Calculated properties

compound; system; method; remark; quadrupole coupling C_Q of ¹¹⁵In [MHz]
low-density a-InGaZnO4 (ρ = 5.53 g/cm³); "In atom (bonded to 4 O; to 5 O without the defect; 2.06 Å from the defect) at an O vacancy (charge +2; the missing O was bonded to 1 In and 2 Ga; nearest metals In at 2.1 Å, Ga at 2.6 Å, Ga at 2.6 Å, In at 3.3 Å and Zn at 3.4 Å)"; LAK on r²SCAN geometries; "such values missed their lab check, which had only other elements; a learned potential made the glass; the sign means little, as η is near 1"; -415